crystal  space group  system  functional  remark  result
La2AgCu3Al4  P-4m2  Pt substituting for Ag, 1 in 4  r2SCAN  -  N(E) within ~0.4 eV of EF 0.594 states/eV per atom
Mg2CdHgSe4  P3m1  Li substituting for Cd, 1 in 4  HSE06  doubtful: it includes the strain energy of another functional's geometry  energy of substitution 0.45 eV
spinel nickel germanate  -  selenium substituting for nickel, 1 in 8  r2SCAN+rVV10  -  theoretical maximum gap around the Fermi energy 0.871 eV; theoretical HOMO-LUMO gap 0.871 eV
Mn3WFe2B4  Amm2, No. 38  -  PBEsol  -  formation enthalpy -0.44 eV per atom
CaPS3  -  isolated sheet  HSE06  -  theoretical maximum gap around the Fermi energy 3.981 eV; theoretical HOMO-LUMO gap 3.981 eV
Sc2HfNiCu2Al3  Amm2  (010) surface, 6.0 Å film  PBEsol  -  surface energy 1.93 J m-2
RbCaSb  -  (100) thin film, about 11 Å thick, with Mg for the outermost Ca  vdW-DF3-opt2  -  E_vac − E_CBM 3.04 eV
CrFe2Rh3  Cmmm, No. 65  -  PET-OMat-S (machine-learned potential)  -  shear modulus (VRH average) 91.59 GPa; Young's modulus (Voigt–Reuss–Hill average) 222.6 GPa; ν_VRH 0.215; polycrystalline P-wave velocity 5.041 km/s; vt (polycrystal) 3.038 km/s; Debye temperature ΘD from the average sound velocity 423.5 K